Within HSEsol, Pt3Se2 [R32] (remark: without LO-TO splitting) is found to have a highest zone-center phonon of 217 cm⁻¹.